Tetrakis(dimethylamido)hafnium adsorbed on a full inhibitor layer of aniline (bound by aniline + OH* → C6H6N* + H2O; 4.5 per nm²) on amorphous Al2O3 with 7.2 OH per nm² (1.11 nm² cell) was studied in transition-state theory on optB88-vdW//r²SCAN+rVV10 (remark: not checked against measurements; one patch of a glass that a learned potential made; the slab has a lower form; with estimated vibrations), where its log10 of the rate constant of molecular desorption in s⁻¹ (150 °C) equals 9.2, its log10 of the rate constant of molecular desorption in s⁻¹ (250 °C) equals 11.1 and its log10 of the rate constant of molecular desorption in s⁻¹ (350 °C) equals 12.4. Within transition-state theory on optB88-vdW//r²SCAN+rVV10, trichloro(cyclopentadienyl)hafnium adsorbed on Si(100)-(2×1), with one H on each dimer atom (1.18 nm² cell) (remark: not checked against measurements) is found to have a log10 of the rate constant of molecular desorption in s⁻¹ (150 °C) of 11.3 and a log10 of the rate constant of molecular desorption in s⁻¹ (250 °C) of 12.5. Bis(tert-butylimido)bis(dimethylamido)molybdenum adsorbed on a full inhibitor layer of (dimethylamino)trimethylsilane (bound by SiMe3(NMe2) + H* → SiC3H9* + C2H7N; 2.8 per nm²), less one molecule per cell, on a-SiO$_{2}$ slab with 4.1 surface OH per nm² (1.45 nm² cell) was studied in transition-state theory on r²SCAN+rVV10 (remark: not checked against measurements; one patch of a glass that a learned potential made; the slab has a lower form; with estimated vibrations), where its log10 of the rate constant of molecular desorption in s⁻¹ (150 °C) equals 12.2. Within transition-state theory on optB88-vdW//r²SCAN+rVV10, tetrakis(tert-butoxo)hafnium adsorbed on a full inhibitor layer of ethanol (bound by EtOH → C2H5O* + ½ H2; 5.7 per nm²), less one molecule per cell, on clean Ru(0001) (1.57 nm² cell) (remark: not checked against measurements; with estimated vibrations) is found to have a log10 of the rate constant of molecular desorption in s⁻¹ (150 °C) of 8.1, a log10 of the rate constant of molecular desorption in s⁻¹ (250 °C) of 10.6 and a log10 of the rate constant of molecular desorption in s⁻¹ (350 °C) of 12.2. Within transition-state theory on HSE06-D3(BJ)//r²SCAN+rVV10, MoCl5 adsorbed on a full inhibitor layer of 3-hexyne (bound by hexyne + H* → C6H11*; 2.7 per nm²) on amorphous MoO$_{3}$ with 4.1 OH/nm² (model of the native oxide on Mo) (1.46 nm² cell) (remark: not checked against measurements; one patch of a glass that a learned potential made; with estimated vibrations) is found to have a log10 of the rate constant of molecular desorption in s⁻¹ (250 °C) of 12.6. Within transition-state theory on r²SCAN+rVV10, tricarbonyl(1,3-cyclohexadiene)ruthenium adsorbed on a full inhibitor layer of pyridine (bound by pyridine → C5H4N* + ½ H2; 4.5 per nm²) on bare TiN(100) surface (1.78 nm² cell) (remark: not checked against measurements; its electronic state is in doubt; with estimated vibrations) is found to have a log10 of the rate constant of molecular desorption in s⁻¹ (150 °C) of 12.9. Tricarbonyl(trimethylenemethane)ruthenium adsorbed on a full inhibitor layer of bis(dimethylamino)dimethylsilane (bound by SiMe2(NMe2)2 + H* → SiC4H12N* + C2H7N; 3.1 per nm²), less one molecule per cell, on amorphous Ta2O5 with 4.7 OH per nm² (1.27 nm² cell) was studied in transition-state theory on HSE06-D3(BJ)//r²SCAN+rVV10 (remark: not checked against measurements; one patch of a glass that a learned potential made; the slab has a lower form; with estimated vibrations), where its log10 of the rate constant of molecular desorption in s⁻¹ (150 °C) equals 12.3. An inhibitor layer of pyridine (bound by pyridine → pyridine*) on hydroxylated m-ZrO$_{2}$($\bar{1}$11) with 4.5 bridging OH/nm² (1.33 nm² cell, 0.8 molecules per nm²) was studied in transition-state theory on r²SCAN+rVV10 (remark: this method missed its lab check on layers' densities and losses; this layer may not form), where its log10 of the rate constant of molecular desorption in s⁻¹ (150 °C) equals 4.3, its log10 of the rate constant of molecular desorption in s⁻¹ (250 °C) equals 6.8, its log10 of the rate constant of molecular desorption in s⁻¹ (350 °C) equals 8.4 and its log10 of the rate constant of molecular desorption in s⁻¹ (450 °C) equals 9.5.